Ti on Hf's site next to a vacancy of O in HfSiO4 (space group I41/amd) (charge +2, atom: O with 2 Si at 1.65 to 1.76 Å and 1 Hf at 2.29 Å, 4.2 Å from the defect) was studied in r²SCAN ΔSCF (remark: such values missed their lab check), where its O 1s XPS chemical shift relative to the defect-free host equals 1.74 eV, its initial-state contribution to the O 1s core-level shift relative to the perfect crystal equals 1.55 eV and its ΔEB(O 1s) due to final-state effects (vs. the pristine host) equals 0.19 eV.

The band of the O-H stretch of OH bonded to two Al (the lower in wavenumber of 2 such; one mode per cell) at the reacting site before the step Ru(chd)(CO)3 → Ru(chd)(CO)2* + CO (chd = 1,3-cyclohexadiene) on hydroxylated α-Al₂O₃(0001) with a bridging OH density of 15.3 nm⁻² (1.4 nm² cell) was studied in PBEsol (remark: such values missed their lab check in r2SCAN+rVV10), where its ν̃_harm equals 3674 cm-1.

Fᵢ–Li_Zn in indium gallium zinc oxide (space group P2/m) (Ga and Zn ordered in rows, charge +1, spin 3/2, about C1 symmetry, nucleus: O with 2 Ga at 1.83 to 2.05 Å and 1 Zn at 2.21 Å, with the most spin) was studied in HSE06, where its isotropic hyperfine parameter a for ¹⁷O equals -16.2 MHz, its anisotropic ¹⁷O hyperfine coupling constant b (A∥ = a + 2b) equals -34.1 MHz, its ¹⁷O nuclear quadrupole coupling e²Qq/h equals -9.98 MHz, its electric field gradient asymmetry parameter equals 0.44, its site spin magnetisation (Voronoi-cell integration) equals 0.646 electrons and its spin-up minus spin-down s occupation in the atom's PAW sphere equals 0.011 electrons.

Within r2SCAN, an O atom (bonded to 3 In and 1 Ga; 2.96 Å from the defect) at interstitial H (charge +1; as a hydroxyl; nearest metals In at 2.5 Å, In at 2.6 Å, In at 2.8 Å, Ga at 2.9 Å and In at 3.0 Å) in amorphous In-Ga oxide (In:Ga = 2:1) (remark: not checked against measurements; a learned potential made the glass; includes a lasting rearrangement of the glass; without the cell's charged background, about 0.2 eV higher per unit of positive charge; with the core hole its sign may differ) is found to have an initial-state O 1s core-level shift (CLS) from the mean O binding energy in the defect-free film of -0.03 eV and an O 1s BE shift (initial state only, same atom, defective minus pristine) of 0.03 eV.

Within r2SCAN, Ag₃Sn (space group Pmmn) (D0a structure, axes b < c < a, in shear on (010) along [100], other stresses relaxed) is found to have an Ag-Sn bond length (most elongated bond of this type) under a shear strain of 10.5% of 3.146 Å, an Ag-Sn bond length (most elongated bond of this type) under a shear strain of 12.1% of 3.180 Å, an Ag-Sn bond length (most elongated bond of this type) under a shear strain of 14% of 3.222 Å and an Ag-Sn bond length (most elongated bond of this type) under a shear strain of 17.5% of 3.301 Å.

Within binary-encounter-Bethe (BEB) theory on G0W0 levels//ωB97X-D3(BJ), gaseous IrHF (name: fluorohydridoiridium) (remark: not checked against measurements; a ground state's spin is unsure) is found to have a total ionization cross section at an incident electron energy of 70 eV of 8.56 Å², a total ionization cross section at an incident electron energy of 100 eV of 8.49 Å², a total ionization cross section at an incident electron energy of 200 eV of 7.06 Å², a total ionization cross section at an incident electron energy of 500 eV of 4.33 Å² and a total ionization cross section at an incident electron energy of 1000 eV of 2.68 Å².

Within r2SCAN, cadmium(II) telluride (space group F4̄3m) (in compression along [100], other stresses relaxed) (remark: past the first instability in r2SCAN) is found to have a compressive true stress σ_true at 30% compressive strain of 3.38 GPa.

Within DD-PBE0 on HSE06 geometries, La_Zr–La_Zr in zircon (ZrSiO₄) (charge -1, spin 1/2, about Cs symmetry, nucleus: O with 1 Si at 1.61 Å, 1 Zr at 2.09 Å and 1 La at 2.49 Å, 4.53 Å from the atom with the most spin) is found to have an isotropic hyperfine parameter a for ¹⁷O of -4.47 MHz, an anisotropic ¹⁷O hyperfine coupling constant b (A∥ = a + 2b) of -8.41 MHz, a ¹⁷O nuclear quadrupole coupling e²Qq/h of -3.12 MHz and a site spin magnetisation (Voronoi-cell integration) of 0.047 electrons.